According to PBEsol, polar orthorhombic HfO2 whose cation sites are 12.5% Y and 6.25% Si, with 3.12% of the O sites vacant to compensate (stress-free, one quasi-random Hf26Y4Si2O62 cell, single domain, axis 1 the long one and 3 along the polarization as counted from fluorite) (remark: not checked against measurements; the polar phase is strongly distorted) has a piezoelectric constant d31 of -7.4 pm/V, a piezoelectric constant d32 of -2.5 pm/V, a piezoelectric constant d15 of -0.4 pm/V and a piezoelectric constant d24 of 11.1 pm/V.
At the r²SCAN level, polar orthorhombic (Pca21) Hf0.5Zr0.5O2 with Sc on 12.5% of the cation sites and compensating vacancies on 3.12% of the O sites (stress-free, one quasi-random Hf14Zr14Sc4O62 cell, single domain, axis 1 the long one and 3 along the polarization as counted from fluorite) (remark: not checked against measurements) shows a piezoelectric constant d31 of 1.5 pm/V, a piezoelectric constant d32 of -4.1 pm/V, a piezoelectric constant d15 of 0.1 pm/V and a piezoelectric constant d24 of 11.1 pm/V.
At the PBEsol level, polar orthorhombic ZrO2 whose cation sites are 6.25% Y and 6.25% Ga, with 3.12% of the O sites vacant to compensate (stress-free, one quasi-random Zr28Y2Ga2O62 cell, single domain, axis 1 the long one and 3 along the polarization as counted from fluorite) (remark: not checked against measurements) shows a piezoelectric constant d31 of 5.1 pm/V, a piezoelectric constant d32 of -3.8 pm/V, a piezoelectric constant d15 of -0.1 pm/V and a piezoelectric constant d24 of 14.4 pm/V.
At the r²SCAN level, lithium- and phosphorus-codoped wurtzite GaN, with 8.33% and 8.33% of cation sites occupied, respectively (stress-free, one quasi-random Ga40Li4P4N48 cell, single domain) (remark: the same calculation in r2SCAN+rVV10 missed its lab check) shows a piezoelectric constant d31 of -1.3 pm/V and a piezoelectric constant d15 of -2.7 pm/V.